Simulation summary

the aqueous reaction H2O2 + Si(OH)2(NHSiH3)(CH2SiH3) → SiH3(NH2) + Si(OH)2(OOH)(CH2SiH3) (undissociated molecules at 1 mol/L in pure water, no explicit solvent) was studied in PBE0-D3(BJ)/SMD//B3LYP-D4 (remark: checked against only a few measurements), where its ΔG_rxn at 25 °C equals -11.2 kJ mol⁻¹.